Calculated properties

formula; space group; case; theory; remark; result
Ti5Se2S2; C2/m, monoclinic; -; PET-OMAD-S (machine-learned potential); -; "transverse sound velocity vt of the polycrystalline aggregate 2.892 km/s; Debye temperature derived from elastic moduli 374.0 K"
(100)-oriented ZrMnPt2 surface; I-4m2, tetragonal; 5.9 Å thick; DFT (r2SCAN); -; "electronic DOS in a window of about ±0.2 eV centered on the Fermi energy 0.793 states/eV per atom; spin polarisation near the Fermi level -11.18 %; maximum local spin moment 4.084 μB"
aluminium niobate; C2/c, monoclinic; neutral hydrogen interstitial (H_i), 24-atom supercell; DFT-PBEsol; doubtful: the result may have an error that comes from the set-up or the analysis; maximum local spin moment 0.198 μB
niobia; P-1, triclinic; aluminum incorporated on the niobium sublattice (AlNb), 1 out of 8; DFT (r2SCAN); -; "cell parameter a 3.794 Å; lattice parameter b 3.944 Å; cell length c 6.674 Å; mean dopant-site bond length (CN = 6) 1.896 Å; atomic volume change ΔΩ/Ω0 -2.481 %"
MoCo3Si4; R3, rhombohedral; gallium incorporated on the silicon sublattice (GaSi) (next to 6 Co, 1 Mo and 6 Si), 1 out of 16; r²SCAN+SOC; -; electronic DOS in a window of about ±0.4 eV centered on the Fermi energy 0.706 states/eV per atom
Sc2InAl2N5; Imm2; (010) surface, 6.6 Å film; DFT-PBEsol; -; EA 2.68 eV
σ-Ni2P2O7; P21/c; (010) surface, 14.7 Å film; BEEF-vdW; not the ground state; magnetic moment 0.36 μB per atom
vanadyl molybdate; P4/n, tetragonal; -; DFT-PBEsol; doubtful: the average over energy may be far from the value at the Fermi level itself, and can even change the other way; electronic DOS in a window of about ±0.4 eV centered on the Fermi energy 0.291 states/eV per atom
LaCoNiAs2; I-4m2; (100) surface, 8.1 Å film; HISS; -; calculated VBM–CBM gap 0.00 eV
Hg2Zn3S4Se; I-4m2; -; hybrid DFT (HSE06); -; ΔEf -0.65 eV per atom
Mg2Zn3Te5; I-4m2, tetragonal; -; PET-OMat-S (machine-learned potential); -; cell volume per atom 31.5 Å^3/atom
Sc3GaAlN5; Imm2, orthorhombic; -; DFT-PBEsol; without LO-TO splitting; ω_max(Γ) 702 cm-1